With SevenNet-0 (machine-learned potential), we obtain for Zr4InC2Se [P-6m2] a min. optical phonon freq. at Γ (imag. as negative) of 54.13 cm^-1.

With DFT-PBEsol, we obtain for Pb$_{3}$SSnTe$_{3}$ [R3m, #160] (+2% axial strain in the [0001] direction) (remark: doubtful: differences from other cells or methods may come from unequal k-meshes, smearings or other settings) a min. optical phonon freq. at Γ (imag. as negative) of 34.02 cm^-1.

Calculations on Kr [P63/mmc] (at 2 GPa) with PET-OMat-S+D3(BJ) (machine-learned potential) yield a min. optical phonon freq. at Γ (imag. as negative) of 36.30 cm^-1.

With DFT (r2SCAN), we obtain for KScSe2 [R-3m] a min. optical phonon freq. at Γ (imag. as negative) of 108.9 cm^-1, a lattice thermal conductivity at 300 K, averaged over x, y and z of 5.273 W/(m·K), a basal-plane (⊥ c) lattice thermal conductivity at T = 300 K of 6.116 W/(m·K), a lattice thermal conductivity parallel to c (300 K) of 3.587 W/(m·K) and a κ$_{l}$,avg (300 K, no isotope scattering) of 5.431 W/(m·K).

With PET-MAD-S 1.6 (machine-learned potential), we obtain for LaAlF6 [Fm-3m] a min. optical phonon freq. at Γ (imag. as negative) of -49.33 cm^-1.

With PET-OMAD-S (machine-learned potential), we obtain for CSiVZr [P$\bar{3}$m1, #164] a min. optical phonon freq. at Γ (imag. as negative) of 108.4 cm^-1.

With DFT-PBEsol, we obtain for Al$_{5}$As$_{4}$Bi$_{4}$Ga$_{3}$ [R3m, #160] (remark: metallic, and in good metals electrons carry most of the heat; the lattice part leaves out scattering by electrons, so may be too high) a min. optical phonon freq. at Γ (imag. as negative) of 20.01 cm^-1, a lattice thermal conductivity at 300 K, averaged over x, y and z of 6.561 W/(m·K), a basal-plane (⊥ c) lattice thermal conductivity at T = 300 K of 7.990 W/(m·K) and a κ$_{l}$,avg (300 K, no isotope scattering) of 6.586 W/(m·K).

Calculations on MgNi$_{2}$Pd$_{3}$ [P$\bar{3}$m1, #164] with DFT-PBEsol yield a min. optical phonon freq. at Γ (imag. as negative) of 81.53 cm^-1.

Calculations on CsZnBiBr6 [P312, No. 149] with SevenNet-0 (machine-learned potential) yield a min. optical phonon freq. at Γ (imag. as negative) of 29.64 cm^-1.

With DFT-PBEsol, we obtain for Ge$_{4}$P$_{4}$Ru [P1, #1] ((001) biaxial strain, ε = +1.5%) a min. optical phonon freq. at Γ (imag. as negative) of 127.4 cm^-1.

With HSE06+D3(BJ), we obtain for O$_{3}$Sn$_{2}$ [C2/m, #12] ((001) biaxial strain, ε = -1%) a min. optical phonon freq. at Γ (imag. as negative) of 76.09 cm^-1.

With DFT (LDA), we obtain for ordered Sn$_{0.25}$Si$_{0.125}$Ge$_{0.625}$ [Cm, #8] a min. optical phonon freq. at Γ (imag. as negative) of 48.44 cm^-1.

With DFT (r2SCAN), we obtain for La2Rh4FeNiB2 [I4/mmm] a min. optical phonon freq. at Γ (imag. as negative) of 50.83 cm^-1.

With rVV10, we obtain for F$_{3}$HSi [Cmc2$_{1}$, #36] (at 6 GPa) a min. optical phonon freq. at Γ (imag. as negative) of 85.71 cm^-1.

With DFT (r2SCAN), we obtain for Ru$_{2}$Si [P$\bar{6}$2m, #189] (constrained to the Co$_{2}$Si lattice) a min. optical phonon freq. at Γ (imag. as negative) of 153.5 cm^-1.

With r2SCAN+D3(BJ), we obtain for SnH4 [C2/c] (at 3 GPa) a min. optical phonon freq. at Γ (imag. as negative) of 50.04 cm^-1.

Calculations on HfIr [Pmma, #51] with PET-OMAD-S (machine-learned potential) yield a min. optical phonon freq. at Γ (imag. as negative) of 47.26 cm^-1.

Calculations on calcium ferrite-type In$_{2}$O$_{4}$Sr (-1.2% axial strain in the [001] direction) with DFT (r2SCAN) yield a min. optical phonon freq. at Γ (imag. as negative) of 71.63 cm^-1, a one-third of the trace of the high-frequency dielectric tensor of 4.179 and a n$_{∞}$ (orientational average) of 2.044.

With PET-OMat-S (machine-learned potential), we obtain for Cd4Bi [P-3m1] a min. optical phonon freq. at Γ (imag. as negative) of 18.13 cm^-1.

With DFT-PBEsol, we obtain for AuP$_{2}$Y [I$\bar{4}$m2, #119] a min. optical phonon freq. at Γ (imag. as negative) of -46.30 cm^-1.

With DFT-PBEsol, we obtain for tetragonal C$_{2}$Y [I4/mmm, #139] ((001) biaxial strain, ε = +2%) a min. optical phonon freq. at Γ (imag. as negative) of 305.2 cm^-1.

With DFT-PBEsol, we obtain for ordered Sn$_{0.3}$Ge$_{0.1}$Si$_{0.6}$ [R3m, #160] (applied [0001]–[11$\bar{2}$0] shear of +2.25%) a min. optical phonon freq. at Γ (imag. as negative) of 38.82 cm^-1.

With DFT (r2SCAN), we obtain for Al$_{4}$GaN$_{2}$P$_{3}$ [I$\bar{4}$m2, #119] (under biaxial strain of +1.6% in the (001) plane, other dimensions fixed) a min. optical phonon freq. at Γ (imag. as negative) of 101.2 cm^-1.

With DFT-PBEsol, we obtain for AgIn$_{2}$Ir [Pmmm, #47] a min. optical phonon freq. at Γ (imag. as negative) of 63.25 cm^-1.